Computed values

| crystal | symmetry | case | method | A_iso(¹³C) [MHz] | dipolar ¹³C hyperfine coupling constant T (A∥ = a_iso + 2T) [MHz] | spin-up minus spin-down electron count in the atom's Voronoi cell [electrons] |
|---|---|---|---|---|---|---|
| 4H-SiC | P63mc | interstitial N next to interstitial O, 4H polytype, charge +2, spin 1/2, about Cs symmetry, nucleus: C with 1 N at 1.43 Å, 1 O at 1.43 Å and 2 Si at 1.90 Å, 1.43 Å from the atom with the most spin | PBEsol on HSE06 geometries | -6.43 | 11.6 | 0.097 |